{"compound": "antiparallel bilayer of H-WTe2 on PtS2 sliding from AbC AcA to AbC BaB stacking", "system": "stacking listed bottom to top, anions in uppercase, layers strained to a common in-plane lattice constant", "method": "HSE06-D3(BJ) on r²SCAN+rVV10 geometries", "remark": "not checked against measurements", "change in electrostatic potential difference across the slab (vacuum above minus vacuum below) [mV]": -180.7, "2D ferroelectric polarization (half the magnitude of the out-of-plane dipole change per area on switching) [pC/m]": 0.800}
{"compound": "an antiparallel bilayer of CdI2-type ZnBr2 on GaSe sliding from AbbA BaC to AbbA CbA stacking", "system": "sites lettered from the bottom, anions in capitals, strained to a common lattice", "method": "HSE06-D3(BJ) on r²SCAN+rVV10 geometries", "remark": "not checked against measurements", "change in electrostatic potential difference across the slab (vacuum above minus vacuum below) [mV]": 12.4, "2D ferroelectric polarization (half the magnitude of the out-of-plane dipole change per area on switching) [pC/m]": 0.055}